Formula  Space group  Case  Functional  Remark  Result
Sr$_{4}$NiO$_{6}$  R-3c  selenium substituting for oxygen, 8.33% Se doping  r²SCAN+SOC  doubtful: the moment doesn't fit the electron count, so bands are partly filled on this k-mesh  total spin magnetic moment of the cell 0.666 μ_B; largest local spin magnetic moment μ$_{spin}$ 0.392 μ_B; largest single-atom μ$_{orb}$ (magnitude) 0.029 μ_B
Sc$_{5}$PdNi$_{4}$  P4/mmm  (110) slab, 8.9 Å thin film  PBEsol  -  vacuum work function 3.5 eV
MgAg2TeSe4  Imma  (110) surface, 5.6 Å film  HSE06  -  calculated bandgap energy 0.9 eV
KNaLi$_{2}$S$_{2}$  P4mm  barium substituting for potassium, sublattice concentration 1/4  LDA  doubtful: it includes the strain energy of another functional's geometry  energy of substitution 0.5 eV